| formula | case | functional | remark | result |
|---|---|---|---|---|
| gas-phase reaction TiF(OMe)3 → Ti(OMe)3 + F | - | a collision-limit estimate on ωB97M(2)//PBE0-D3(BJ) | not checked against measurements | upper limit of log10 k∞ (k∞ in s⁻¹) at 200 °C -44.1; upper limit of log10 k∞ (k∞ in s⁻¹) at 300 °C -33.2; upper limit of log10 k∞ (k∞ in s⁻¹) at 400 °C -25.6 |
| gaseous V(OH)(OEt)3⁺ | singlet, cation of: triethoxo(hydroxo)vanadium | ωB97X-D3(BJ) | - | zero-point vibrational energy 6.171 eV |